{"compound": "HfFeSb", "space_group": "F-43m", "method": "DFT (r2SCAN)", "net magnetic moment [μB per atom]": 0.33}
{"compound": "LaRe2", "space_group": "Fd-3m", "system": "(111) surface, another cut", "method": "DFT (PBE)", "surface energy [J/m²]": 1.37}
{"compound": "Eu₂H₃Br", "space_group": "#164", "method": "DFT (r2SCAN)", "elongation of the equilibrium shape": 1.02, "flatness of the equilibrium shape": 1, "mean surface energy of the equilibrium shape [J/m²]": 0.48, "formation energy of a 5 nm particle [eV per atom]": -1.056, "share of the equilibrium shape on {0001} [%]": 16}
{"compound": "Ta₂VO₆(AsO₄)", "space_group": "#14", "method": "r²SCAN+rVV10", "volume [Å³ per atom]": 15.1}
{"compound": "nickel beryllide", "space_group": "#221", "method": "DFT (r2SCAN)", "density [g/cm³]": 6.48, "energy above competing phases [meV/atom]": -81, "cohesive energy [eV/atom]": 4.69, "states at Fermi level [per eV per atom]": 0.53, "experimental value": "density 6.252 g/cm³ (X-ray density)"}
{"compound": "Pd₃Cu/Rh/Pt(111) under +1.5% strain", "method": "Our DFT code (PBE)", "d-band centre [eV]": -1.98}
{"compound": "Sr₂TmTaO₆(101̄) surface", "space_group": "#14", "method": "the study of adsorption in HSE06 (starting from r²SCAN's structures)", "adsorption energy of OH by HSE06 [eV]": 0.83}
{"compound": "silicon (dopant: gallium, concentration: 10^20.11 atoms/cm³, growth temperature: 600 °C)", "method": "VASP (PBEsol with hybrid band edges)", "log10 of the holes per cm³": 20.09, "log10 of the compensating charge per cm³": 18.29}
{"compound": "CsLi₂Pt₃", "space_group": "#191", "method": "DFT (PBE)", "formation energy [eV per atom]": -0.31}
{"compound": "GaN: GaN with 2 Mg added, and 2 Ga and 1 N removed, in charge state −1, structure 351e4f", "method": "DFT (r2SCAN)", "energy from the start [eV]": -0.59}
{"compound": "PtHg", "space_group": "R-3m", "method": "r²SCAN+rVV10", "density [g/cm³]": 18.46, "cohesive energy [eV/atom]": 3.29, "states at Fermi level [per eV per atom]": 0.498}
{"compound": "LiAlGe", "space_group": "#129", "method": "DFT (r2SCAN)", "net magnetic moment [μB per atom]": 0.00}
{"compound": "YCo₂B₂C", "space_group": "#139", "method": "DFT (r2SCAN)", "density [g/cm³]": 6.20, "energy above competing phases [meV/atom]": 30, "cohesive energy [eV/atom]": 6.02, "states at Fermi level [per eV per atom]": 0.40}
{"compound": "Σ7(213̄0) grain boundary of titanium doped with two nickel atoms", "method": "DFT (PBE)", "boundary energy [J/m²]": -0.186, "segregation energy [eV per solute]": -0.924, "segregation energy of the least bound solute [eV]": -1.06, "boundary expansion [Å]": 0.688}
{"compound": "PaOs₃(221) surface", "space_group": "#221", "method": "DFT (PBE)", "work function [eV]": 4.25}
{"compound": "4H-SiC crystal grown at 1600 °C (anion share 1) with Al incorporated at 10^19.3 cm⁻³", "method": "Our DFT code (r²SCAN)", "log10 of the holes per cm³": 18.54, "log10 of the compensating charge per cm³": 12.98, "supersaturation [eV]": -0.551}
{"compound": "orthorhombic silicon disulfide", "system": "start: r²SCAN", "method": "G0W0@r²SCAN", "least direct gap by G0W0 from r2SCAN [eV]": 5.60, "excess of the least direct gap over the band gap by G0W0 from r2SCAN [eV]": 0.37}
{"compound": "BaPdAl(001) surface", "space_group": "#129", "method": "DFT (r2SCAN)", "surface energy [J/m²]": 0.17}
{"compound": "antimony triselenide", "space_group": "#14", "method": "r²SCAN+rVV10", "density [g/cm³]": 5.57, "energy above competing phases [meV/atom]": 25, "cohesive energy [eV/atom]": 3.00, "experimental value": "Sb2Se3 (Pnma): cohesive energy 2.82 eV per atom (heats of formation); Sb2Se3 (orthorhombic, Pnma): density 5.84 g/cm³"}
{"compound": "La2Tl", "space_group": "I4/mmm", "system": "(103) surface", "method": "DFT (PBE)", "surface energy [J/m²]": 0.70}
{"compound": "CaRh2Si2", "space_group": "I4/mmm", "system": "(103) surface", "method": "r²SCAN+rVV10", "work function [eV]": 4.03}
{"compound": "Pd on Pd(100), at 350 K and 0.003 ML/s", "method": "PBE barriers and bonds in kinetic Monte Carlo", "log10 of the islands per cm²": 12.64, "seed left bare at 1 ML [%]": 15.4}
{"compound": "InAs structure under an imposed strain of −2%", "method": "VASP (mBJ)", "radiative coefficient B [10⁻¹⁰ cm³/s]": 0.407, "log10 of the direct hole Auger coefficient Cp [cm⁶/s]": -27.44, "height of the lowest X or L valley [eV]": 0.951}
{"compound": "Al₂TeSe₂", "space_group": "#109", "method": "hybrid DFT (HSE06)", "calculated least direct gap [eV]": 3.39}